According to rev-vdW-DF2, the dissociation of adsorbed CH$_3$CHCHC(CH$_3$)O into adsorbed CH$_3$CCHC(CH$_3$)O and H on Mo(110) (remark: not checked against measurements) has a reaction energy (each species adsorbed separately) of -0.76 eV.
According to optB88-vdW//rev-vdW-DF2, the reaction RuO(acac)* → RuO* + acac* on Ru(10-11) (acac: acetylacetonate) (remark: this method puts whole depositions too far uphill) has a reaction energy (each species adsorbed separately) of -0.12 eV.